1. RhCuB [Fdd2, orthorhombic]: DFT (r2SCAN) ρ × λ (worst axis) 33.0 ×10⁻¹⁶ Ω m²
2. ZnGa6Al2 [P-6m2, hexagonal]: DFT (r2SCAN) imaginary part of the dielectric constant due to interband transitions at 3 eV 3.1, imaginary part of the dielectric constant due to interband transitions at 5 eV 0.91